Simulation summary

optB88-vdW//rev-vdW-DF2 predicts that decomposition of surface-bound CO into carbon and O adatoms on Rh(100) (remark: not checked against measurements) has a reaction energy at infinite separation of the adsorbed species of 0.37 eV.

rev-vdW-DF2 gives the reaction Ir(cyclo[CCH2CH2CHCHCH2CH2CH])(EtCp)* → Ir(EtCp)* + cyclo[CCH2CH2CHCHCH2CH2CH]* on Ir(100) (remark: this method puts whole depositions too far uphill; an adsorbate's ring lies on the surface, and has nearly left its metal) a reaction energy at infinite separation of the adsorbed species of -0.21 eV.